DFT results

* clean GaAs(111)B-(2×2) surface, reaction Zn(C2H5)2(g) → ZnC2H5* + C2H5* (dissociative adsorption) at two atoms of one trimer (bare As and bare As), 1.66 nm² cell: r2SCAN+rVV10 length of the newly formed Zn-As bond in the product 2.43 Å, length of the newly formed C-As bond in the product 1.98 Å